Computed values

Ba4Pd2Ag [Cm] | DFT-r2SCAN | mean Bader basin volume V_Bader of Ba 35.8 Å^3 | mean Bader basin volume V_Bader of Pd 38.2 Å^3 | mean Bader basin volume V_Bader of Ag 42.0 Å^3
AuFr₃S₂ [R3̄c] | r2SCAN+rVV10 | ΔE(VB1–VB2) 0.00 eV